We ran hybrid DFT (HSE06) on Cu substituting for Ru in Ta2RuSi2 (space group C2/m) (1 in 6) and found that its computed energy of the lowest unoccupied state relative to the highest occupied state is 0.000 eV.

When BiSb₃Se₄Te₂ (space group Cm) is calculated with PET-OMat-S+D3(BJ) (machine-learned potential) (remark: without LO-TO splitting), the maximum zone-center phonon frequency (no LO-TO splitting) is 180 cm-1.

We ran DFT (r2SCAN) on TiCl₃ (space group C2/c) and found that its magnetization M is 0.2 μB per atom.

We ran hybrid DFT (HSE06) on the (110) surface of IrRuTaMg (space group F4̄3m) (film 19.8 angstroms in thickness) (remark: doubtful) and found that its electron work function is 4.4 eV.

We ran hybrid DFT (HSE06) on a neutral vacancy on the palladium sublattice in CuPd (space group R3̄m) (32-site supercell, μ_Pd at the Pd-rich limit) (remark: doubtful: it includes the strain energy of another functional's geometry) and found that its formation energy E_f is 1.6 eV.

When the (101̄0) surface of Ga₃CoTi₂ (space group P6₃/mmc) (film 8.7 angstroms in thickness) is calculated with HISS (remark: doubtful: it includes the strain energy of another functional's geometry), the γ_surf is 1.6 J/m2.

When a thin (100)-oriented layer of MgBa₂F₆ (thickness t ≈ 8 Å (ordered-cell indices), Br substitution at the outermost F sites) is calculated with HISS, the electron affinity χ is 1.8 eV.

We ran DFT (r2SCAN) on an aluminum-for-cobalt substitution in CoMoVTi (space group P4mm) (site fraction 1/8) and found that its cell length a is 3.065 Å, its unit-cell parameter c is 5.986 Å, its doped-site bond distance d_avg, averaged over the 14 nearest neighbours is 2.820 Å and its volumetric strain based on volume per atom is 2.669 %.

We ran vdW-DF2 on a neutral vacancy on the palladium sublattice in SnZn₂Pd₄Ge (space group P4/mmm) (32 atoms per supercell) and found that its D(E) averaged from about 0.4 eV below to about 0.4 eV above EF is 0.362 states/eV per atom.

We ran r2SCAN+rVV10 on a neutral Cr vacancy in La2ZnCrO6 (space group R-3) (40-atom cell) and found that its total spin moment ms of the cell is 2 μB and its maximum local spin moment is 0.830 μB.

When Ba2Au6AgZn (space group C2/m) is calculated with DFT-PBEsol, the separation of the closest pair of atoms is 2.491 Å.

We ran optB86b-vdW on Bi substituting for Si in Zn2SnSiN4 (space group Pmn21) (1 in 4) and found that its total spin moment ms of the cell is 0.924 μB and its maximum local spin moment is 0.139 μB.

When a neutral copper-on-aluminum antisite in AlCu₂Pt₂ (space group R3̄m) (35-atom supercell, referenced to the pure elements) is calculated with DFT-PBEsol, the formation energy E_f is -0.1 eV.

When the (110) surface of CuAgCa₄N₂ (space group Amm2) (film 4.3 angstroms in thickness) is calculated with DFT (r2SCAN), the mean nearest-neighbor separation is 2.315 Å, the vertical distance between the film's topmost and bottommost nuclei is 3.325 Å and the separation of the closest pair of atoms is 1.768 Å.

We ran MACE-MPA-0 (machine-learned potential) on a neutral O interstitial in CsScHgF6 (space group P312) (27-atom cell, from the pure elements) and found that its formation energy E_f is 2.0 eV.

We ran DFT (LDA) on a sodium-for-silicon substitution in α-quartz SiO₂ (site fraction 1/9) and found that its total spin moment ms of the cell is 1 μB and its maximum local spin moment is 0.279 μB.

We ran r2SCAN+D3(BJ)-ATM on a tellurium-for-arsenic substitution in CuCaAs (space group P6₃/mmc) (site fraction 1/8) and found that its substitutional energy is 0.9 eV.

When a two-dimensional (2D) nanosheet of Nb₂CSe₂ is calculated with DFT (r2SCAN), the electron work function is 5.2 eV.

When a neutral vacancy on the aluminum sublattice in a sheet of AlNaP₂Se₆ (40 atoms per supercell) is calculated with HISS, the ionization energy is 6.4 eV.

We ran hybrid DFT (HSE06) on a neutral vacancy on the fluorine sublattice (next to 2 Ca) in CaCs₄F₅ (space group I4/m) (30-atom supercell, referenced to the pure elements) (remark: doubtful: it includes the strain energy of another functional's geometry) and found that its formation energy E_f is 6.9 eV.

We ran r2SCAN+D3(BJ) on a calcium-for-lanthanum substitution (4-fold site) in NbLa₃O₇ (space group Cmcm) (x_Ca = 16.7%) and found that its total spin moment ms of the cell is 1 μB and its maximum local spin moment is 0.140 μB.

We ran hybrid DFT (HSE06) on NiTi₂As (space group P2₁/m) (remark: doubtful: it includes the strain energy of another functional's geometry) and found that its formation energy per atom is -0.8 eV per atom.

When In8Se (space group I4/mmm) is calculated with DFT (r2SCAN), the D(E) averaged from about 0.2 eV below to about 0.2 eV above EF is 0.441 states/eV per atom.

When a neutral vacancy on the germanium sublattice (site 3 of 3) in ordered Sn₀.₁Ge₀.₃Si₀.₆ (space group Imm2) (30-atom supercell, referenced to the pure elements) is calculated with vdW-DF2 (remark: doubtful: it includes the strain energy of another functional's geometry), the formation energy E_f is -0.2 eV.

We ran DFT-PBEsol on an indium-for-gallium substitution (4-fold site) in Ga₃Pt₄Y₂Si (space group C222) (site fraction 1/9) (remark: doubtful: it relaxed to a cell whose proportions differ from the given one's by over 8%) and found that its substitutional energy is 1.1 eV.

When a neutral carbon-on-silicon antisite (next to 3 C) in Si₃C (space group P3̄m1) (32-site supercell, μ_Si at the Si-rich limit) is calculated with PET-MAD-S 1.6 (machine-learned potential), the formation energy E_f is 3.8 eV.

We ran hybrid DFT (HSE06) on a palladium-for-copper substitution in Cu₂O₃ (space group Fdd2) (site fraction 1/12) (remark: doubtful: it relaxed to a cell whose proportions differ from the given one's by over 8%) and found that its substitutional energy is 0.9 eV.

We ran DFT (r2SCAN) on a neutral gold-on-lanthanum antisite in CuAuLaCa (space group F4̄3m) (32 atoms per supercell) and found that its average outward displacement of the defect's nearest neighbors is 0.107 Å and its greatest distance moved by any host atom is 0.295 Å.

When the (110) surface of Al₃Co₂Mn (space group P4/mmm) (film 4.0 angstroms in thickness) is calculated with DFT-PBEsol, the magnetization M is 0.5 μB per atom.

We ran optB86b-vdW on the (001) surface of Cu₄YP₂ (space group P4₂/mnm) (film 7.5 angstroms in thickness) and found that its electron work function is 4.1 eV.

When a neutral N vacancy (site 1 of 3) in LuTaN2O (space group Pmc21) (40-atom cell) is calculated with DFT (r2SCAN), the average outward displacement of the defect's nearest neighbors is 0.036 Å and the greatest distance moved by any host atom is 0.148 Å.

We ran rVV10 on WZrPdSe₆ (space group Cm) and found that its lowest ω_opt(Γ) (< 0 if imaginary) is 49.23 cm-1.